{"formula": "Cr2TaNbF12", "sg": "I4/mmm, #139", "xc": "HSE06", "largest local spin magnetic moment μ_spin [Bohr magnetons]": 3.293}
{"formula": "ordered ScAs0.5Sb0.5", "sg": "P4/mmm, #123", "case": "bismuth incorporated on the arsenic sublattice (BiAs), site fraction 1/8", "xc": "r²SCAN", "average DOS within approximately ±0.4 eV of the Fermi level [states/eV per atom]": 0.148}
{"formula": "LaZn2As2", "sg": "P-3m1, #164", "case": "(10-11) slab, 9.7 Å slab", "xc": "r²SCAN", "surface formation energy [J/m2]": 0.54}
{"formula": "Mg2TaN3", "sg": "C2/m, #12", "case": "(010) slab, 9.2 Å slab", "xc": "r²SCAN", "CBM depth below vacuum [eV]": 3.81}
{"formula": "Zr6TiC7", "sg": "R-3m, #166", "case": "neutral zirconium vacancy (VZr) (site 1 of 3), calculated in a cell of 42 atoms", "xc": "SG4", "average DOS within approximately ±0.4 eV of the Fermi level [states/eV per atom]": 0.276}
{"formula": "Hf3VN", "sg": "Cmcm, #63", "xc": "SevenNet-0 (machine-learned potential)", "formation energy [eV/atom]": -0.71}
{"formula": "In2V2O7", "sg": "C2/m", "xc": "r²SCAN", "polycrystalline transverse sound velocity [km/s]": 3.142, "ΘD (elastic) [K]": 443.7}
{"formula": "La3CoGa3Ge2", "sg": "P-62m, #189", "case": "(10-10) slab, 6.2 Å slab", "xc": "r²SCAN", "magnetization M [μB/atom]": 0.06}